{"formula": "methylated amorphous SiO2 (a model of SiOCH), with 2.8 Si-CH3 and 1.4 OH per nm², carrying the product of O-H* + Ru(dmpd)2 → O-Ru(dmpd)* + Hdmpd", "case": "reaction Ru(dmpd)* + H2 → RuH(dmpd)* + H* (with that H on an atom that held the fragment), 1.45 nm² cell", "xc": "optB88-vdW//r2SCAN+rVV10", "remark": "not checked against measurements; one patch of a glass that a learned potential made; the precursor's own reaction is doubtful; the slab may have a lower form", "ETS − EIS, with the adsorbed state as initial state (IS) [eV]": 1.13, "transition-state level, with the zero of energy at the separated reactants [eV]": 0.62, "ΔE, separated reactants → adsorbed products [eV]": 0.53}
{"formula": "clean TiN(100) surface", "case": "reaction [C6H13S]* + Mo(CO)6 → [C6H13S]Mo(CO)5* + CO at a full inhibitor layer of hexanethiol (bound by HexSH → C6H13S* + ½ H2; 5.6 per nm²), 1.78 nm² cell", "xc": "optB88-vdW//r2SCAN+rVV10", "remark": "not checked against measurements; from a constrained structure, not a true saddle; its electronic state is in doubt", "ETS − EIS, with the adsorbed state as initial state (IS) [eV]": 6.03}
{"formula": "amorphous HfO2 with 6.7 OH/nm²", "case": "reaction CHO2* + H2O → HCOOH + OH* at a full inhibitor layer of HCOOH (bound by HCOOH + OH* → CHO2* + H2O; 6.7 per nm²), 1.19 nm² cell", "xc": "HSE06-D3(BJ)//r2SCAN+rVV10", "remark": "r2SCAN+rVV10 missed its lab check on layers' densities and losses; a higher saddle may lie on the way; an unconfirmed saddle; one patch of a glass that a learned potential made", "ETS − EIS, with the adsorbed state as initial state (IS) [eV]": 1.24, "transition-state level, with the zero of energy at the separated reactants [eV]": 0.59}